Simulation summary

Compound & Symmetry & System & Theory & Remark & Result \\
\hline
SiI2OH_ads → SiIOH_ads + I_ads on silicon-terminated Mo5Si3(110) & - & - & r2SCAN+rVV10//rev-vdW-DF2 & the same calculation in rev-vdW-DF2 missed its lab check & reaction barrier measured from the adsorbed reactant 0.33 eV \\
a-InGaZnO (In:Ga:Zn = 2:1:3) & - & O atom (neighbours Zn at 1.90 Å (which has 4 O), Zn at 1.99 Å (5 O), In at 2.18 Å (5 O), Ga at 2.19 Å (5 O)), defect-free, quenched sample 2, 1 eV broadening, energy scale calibrated to ZnO's measured peak & LAK with a full core hole on r2SCAN geometries & not checked against measurements; a learned potential made the glass & O K-edge absorption cross section at the 1st of 2 peaks 1.10 Mb; X-ray absorption cross-section σ at the 2nd of 2 O K-edge peaks 0.81 Mb \\
NiSi2 & Fm-3m & Ta_{Si}, rich limits set by the pure elements or spontaneous vacancies, ignoring other compounds & optB86b-vdW on r2SCAN geometries & not checked against measurements & defect formation energy of dissolved Ta, Ni-rich chemical potentials, bulk Ta reference 0.26 eV; defect formation energy of dissolved Ta, Si-rich chemical potentials, bulk Ta reference 0.75 eV \\
K-doped, O-deficient tetragonal HfO2 (P42/nmc) with K on 6.25% of cation sites and compensating vacancies on 4.69% of O sites & - & stress-free, one quasi-random Hf30K2O61 cell & r2SCAN+rVV10 & the tetragonal cell is distorted, and is tetragonal only on average & density 9.959 g/cm3 \\
Ru2Al3 & I4/mmm & Sb_{Al}, the lowest of the inequivalent sites & RPBE on r2SCAN geometries & not checked against measurements & solution energy of Sb relative to bulk Sb and bulk Al 1.29 eV \\
Bi3SbTe6 & R-3m & Si_{Te}, an ordered alloy, on the 6c site with 3 Bi neighbours at a mean 3.07 Å & r2SCAN+rVV10 with HSE06 band edges & a charge may not be stable; spin-orbit coupling matters here, and is left out; this method missed its lab check & E(+4/0) - E_VBM 0.13 eV; E_CBM - E(+4/0) 0.57 eV \\
hydroxylated (101) face of α-cristobalite SiO2 with 4.9 OH nm⁻² present as single silanols & - & band of the rock of CH3 bonded to Si (the higher in wavenumber of 2 such; 4 modes per cell) at the reacting site after the step O-H* + SiMe3(NC4H8) → O-SiMe2(NC4H8)* + CH4, 1.6 nm² cell & r2SCAN+rVV10 & such values missed their lab check in r2SCAN+rVV10; the product may have lower forms & harmonic vibrational frequency of the band's lowest mode 823 1/cm; harmonic vibrational frequency of the band's highest mode 865 1/cm; ω_harm for an E-field along the surface normal 860 1/cm; IR frequency in the harmonic approximation, with the E-field along the surface 848 1/cm \\
wurtzite-type Al0.67Sc0.33N(0001) capacitor with Ti-terminated TiN(111) electrodes at zero bias & - & 8 cation planes thick, ordered alloy with zigzag chains of the rarer cation, rock-salt TiN strained to fit the film, single domain, with 1/3 O added for each outermost cation at its top interface & LDA on r2SCAN+rVV10 geometries & not checked against measurements; the electrode is strained by up to 5.6%; an interface reacted & Eup − E_down per unit area -0.39 J m-2 \\
amorphous In-Zn oxide (In:Zn = 1:3) & - & O atom (bonded to 4 Zn; to 1 In and 3 Zn without the defect; 3.93 Å from the defect) at an O vacancy holding one H (charge -1; as H on metal; the missing O was bonded to 2 In and 2 Zn; nearest metals Zn at 2.1 Å, In at 2.2 Å, In at 2.3 Å, Zn at 2.8 Å and Zn at 3.0 Å) & DFT (r2SCAN) & not checked against measurements; a learned potential made the glass; it may ionize in a larger cell; metals trap two of the electrons, and in HSE06 such forms are almost never as stable as charge +1; without the cell's charged background, about 0.2 eV higher per unit of positive charge; with the core hole its sign may differ & O 1s BE shift (initial state only) vs. mean O BE of the defect-free film -0.02 eV; O 1s binding energy shift in the initial-state approximation, relative to the same atom without the defect -0.29 eV \\
gas-phase dissociation Mn(EtCp)(OH)⁺ → Mn(EtCp) + OH⁺ & - & - & ωB97M-V//ωB97X-D3(BJ) & not checked against measurements & fragmentation energy at 0 K 9.84 eV \\
a-In-Zn-O (cation ratio In:Zn = 2:1) & - & Zn atom (bonded to 4 O; 3.04 Å from the defect) at an O vacancy (charge +2; the missing O was bonded to 3 In; nearest metals In at 2.3 Å, In at 2.7 Å, In at 2.8 Å, Zn at 2.9 Å and Zn at 3.0 Å) & HSE06 on r2SCAN geometries & such values missed their lab check; a learned potential made the glass; includes a lasting rearrangement of the glass & ⁶⁷Zn quadrupolar coupling constant C_Q 24.1 MHz \\
a-InGaZnO (In:Ga:Zn = 5:1:6) & - & O atom (bonded to 1 In, 1 Ga and 1 Zn at 1.82 to 2.10 Å), defect-free, quenched sample 7 & DFT (r2SCAN) & such values missed their lab check; a learned potential made the glass & ¹⁷O NMR quadrupolar coupling parameter C_Q 4.19 MHz; quadrupole asymmetry parameter η 0.63 \\